Computed values

Formula & Space group & Theory & Result \\
\hline
CuHf2S4 & Fd-3m & r2SCAN & average net Bader charge per Cu atom 0.59 e; average net Bader charge per Hf atom 2.11 e; average net Bader charge per S atom -1.20 e \\
triclinic C$_{12}$H$_{14}$O$_{2}$S & P-1 & r²SCAN+rVV10 & elastic stiffness C24 1.1 GPa; elastic stiffness C25 0.4 GPa; elastic stiffness C26 6.3 GPa; elastic stiffness C34 0.6 GPa; elastic stiffness C35 2.5 GPa; elastic stiffness C36 -1.1 GPa \\
tetragonal Ra$_{2}$InO$_{3}$F & P4/nmm & r2SCAN & energy separation between the two highest valence bands 0.00 eV \\
monoclinic CaIrF$_{6}$ & C2/m & r²SCAN+rVV10 & electron density-of-states effective mass 30 m₀; N$_{C}$ (300 K) 4.2e+21 cm⁻³; separation between the lowest conduction band and the next one of the same spin 2.44 eV; m$_{h}$* 35 m₀; hole eff. mass (in-plane) 26 m₀; m$_{h}$* (DOS) 21 m₀ \\
rhombohedral BiAuS$_{2}$ & R-3m & r²SCAN+rVV10 & hole eff. mass (ab plane) 1.2 m₀; m$_{h}$* (∥ c) 0.40 m₀ \\
hexagonal Hf$_{6}$Ga$_{2}$B & P-62m & r2SCAN & ΔE$_{f}$ -0.46 eV/atom \\
orthorhombic Cu$_{6}$Au$_{5}$Ge & Immm & r2SCAN & absorption cross section per particle volume (C$_{abs}$/V) for a small sphere immersed in water, 400 to 700 nm 24 μm²/μm³; absorption cross section per particle volume (C$_{abs}$/V) for a small sphere immersed in water, 700 to 1350 nm 2.3 μm²/μm³ \\
hexagonal Mg$_{4}$Pd$_{2}$GeSi & P-6m2 & r2SCAN & intensity reflection coefficient at 450 nm 50 %; intensity reflection coefficient at 550 nm 55 %; intensity reflection coefficient at 633 nm 55 %; intensity reflection coefficient at 650 nm 55 % \\
trigonal HfPt$_{3}$Zn$_{2}$ & P-3m1 & r2SCAN & unscreened Drude plasma frequency ħω_p 4.92 eV; minimum unscreened plasma energy over polarizations 3.71 eV; lowest bulk plasmon energy 13.88 eV; plasmonic FOM (−Re ε/Im ε) at 633 nm 0.67; α$_{s}$ (opaque sample) 34 %; visible light transmittance of a 10 nm film 41 % \\
Fe3Rh & Fm-3m & r2SCAN & average net Bader charge per Fe atom 0.29 e; average net Bader charge per Rh atom -0.88 e \\
tetragonal LaAl$_{12}$ & I4/mmm & r2SCAN & unscreened Drude plasma frequency ħω_p 6.49 eV; minimum unscreened plasma energy over polarizations 6.38 eV; lowest bulk plasmon energy 14.72 eV; plasmonic FOM (−Re ε/Im ε) at 633 nm 1.3; α$_{s}$ (opaque sample) 16 %; visible light transmittance of a 10 nm film 10 % \\
MoIr2 & Pnma & r2SCAN & shear elastic modulus 200 GPa; E-modulus 503 GPa; lateral contraction ratio ν 0.26; theoretical density 18.3 g/cm3; incompressibility K 350 GPa; universal anisotropy 0.02 \\